DFT results

Task: estimate the HISS result for RuCd₂ in #140 (constrained to the RuSn₂ lattice).
Answer: calculated band gap 0.00 eV

Task: estimate the HSE06 result for TiSiC₂ in #160 (+2% (0001) biaxial strain, out-of-plane dimension fixed).
Answer: calculated band gap 1.80 eV